tolbachite (CuCl2) by r2SCAN+rVV10 => cohesive energy (E_c) 3.06 eV/atom; vs expt.: cohesive energy 192.4 kcal/mol (298 K)